Computed values

At the HSE06 level, the (100) face of Pb2SnS3 (#59) (12.4 Å film) shows a computed band gap of 1.27 eV.
According to r2SCAN, Ti substituting for Sc in Ba2ScAgO4 (P4/mmm) (1 in 4) has a substitution energy of 0.91 eV.
According to r2SCAN, Mg2Al3B10 (P6/mmm) has a density of states within about 0.4 eV of the Fermi level of 0.087 states/eV per atom.
At the SOGGA level, the (100) face of Y4N3 (#139) (12.2 Å film) shows a density of states within about 0.2 eV of the Fermi level of 0.330 states/eV per atom.
At the HSE06 level, a neutral Te vacancy defect (VTe) in Pb4S2SeTe (#6) (32-atom cell, from the pure elements) (remark: doubtful: it includes the strain energy of another functional's geometry) shows a formation energy of 1.67 eV.
At the r2SCAN level, the (010) surface of Ti3Mo5 (C2/m) (6.7 Å film) shows a density of states within about 0.2 eV of the Fermi level of 1.179 states/eV per atom.
According to r2SCAN, a substitutional Sb impurity at the Te site (Sb_Te) in VTeSe4 (#12) (1 in 6) has a density of states within about 0.4 eV of the Fermi level of 0.305 states/eV per atom, a spin polarisation near the Fermi level of 40.46 %, a net spin moment of the cell of 7.292 μB and a largest spin moment on one atom of 1.613 μB.
Experiment gives bulk IrSn2 (Fm-3m) a band gap of 0 eV (a metal, no gap). According to HSE06, the (311) face of IrSn2 (#225) (9.6 Å film) has a computed band gap of 0.00 eV.